With DFT (r2SCAN), we obtain for the (11-21) surface of Ti6N (P-31m) a work function Φ of 4.01 eV.

Calculations on a (041) slab of Sc4 Th1 (Cmmm, orthorhombic) with DFT (r2SCAN) yield a work function Φ of 3.30 eV.

With DFT (r2SCAN), we obtain for a (210) slab of Al1 Y1 (Pm-3m, cubic) a work function Φ of 3.44 eV.

Calculations on a (111) slab of A15 Mo3Os with DFT (r2SCAN) yield a work function Φ of 4.23 eV.